{"formula": "triclinic Cu6OF11", "sg": "P1", "xc": "r2SCAN", "NN Cu–O separation [angstrom]": 1.85, "NN Cu–F separation [angstrom]": 1.89}
{"formula": "Na2TlCeBr6", "sg": "R3", "xc": "r2SCAN+U", "NN Na–Br separation [angstrom]": 2.92, "NN Ce–Br separation [angstrom]": 2.93, "NN Tl–Br separation [angstrom]": 3.24}
{"formula": "Ba2Pd6BiSb", "sg": "C2/m", "xc": "r2SCAN+rVV10", "NN Pd–Sb separation [angstrom]": 2.60, "NN Pd–Bi separation [angstrom]": 2.69, "NN Ba–Pd separation [angstrom]": 3.30}
{"formula": "La6US12", "sg": "R-3", "xc": "r2SCAN+rVV10", "NN U–S separation [angstrom]": 2.56, "NN La–S separation [angstrom]": 2.80}
{"formula": "rhombohedral TiNbC", "sg": "R-3m", "xc": "r2SCAN", "NN Ti–C separation [angstrom]": 2.10, "NN Nb–C separation [angstrom]": 2.19}
{"formula": "Zr4AgC3", "sg": "P63/mmc", "xc": "r2SCAN", "NN Zr–C separation [angstrom]": 2.25, "NN Zr–Ag separation [angstrom]": 3.05}
{"formula": "V3Si2", "sg": "P4/mbm", "xc": "r2SCAN", "shortest Si–Si distance [angstrom]": 2.34, "NN V–Si separation [angstrom]": 2.41}
{"formula": "hexagonal Sc2Zn6Si3", "sg": "P-62m", "xc": "r2SCAN", "NN Zn–Si separation [angstrom]": 2.35, "NN Sc–Si separation [angstrom]": 2.97}
{"formula": "orthorhombic potassium strontium vanadate (KSrVO4)", "sg": "Pnma", "xc": "r2SCAN", "NN V–O separation [angstrom]": 1.69, "NN Sr–O separation [angstrom]": 2.55, "NN K–O separation [angstrom]": 2.57}
{"formula": "orthorhombic Y2NbRu2", "sg": "Immm", "xc": "r2SCAN", "NN Nb–Ru separation [angstrom]": 2.52, "NN Y–Ru separation [angstrom]": 3.03}
{"formula": "trigonal LiPdCd", "sg": "P3m1", "xc": "r2SCAN", "NN Li–Pd separation [angstrom]": 2.56, "NN Li–Cd separation [angstrom]": 2.77}
{"formula": "C10H20N6NiO8S2", "sg": "P-1", "xc": "r2SCAN+rVV10", "NN Ni–N separation [angstrom]": 1.90}
{"formula": "orthorhombic Cu3Al", "sg": "Pmmm", "xc": "r2SCAN", "shortest Cu–Cu distance [angstrom]": 2.52, "NN Cu–Al separation [angstrom]": 2.54}
{"formula": "rhombohedral FrBiPo2", "sg": "R-3m", "xc": "r2SCAN+rVV10", "NN Bi–Po separation [angstrom]": 3.24, "NN Fr–Po separation [angstrom]": 3.92}
{"formula": "hexagonal Yb3Si5", "sg": "P-62m", "xc": "r2SCAN", "shortest Si–Si distance [angstrom]": 2.38, "NN Yb–Si separation [angstrom]": 2.98}
{"formula": "tetragonal Ca2MnCu3As4", "sg": "P-4m2", "xc": "r2SCAN", "NN Cu–As separation [angstrom]": 2.38, "NN Mn–As separation [angstrom]": 2.54, "NN Ca–Cu separation [angstrom]": 3.20}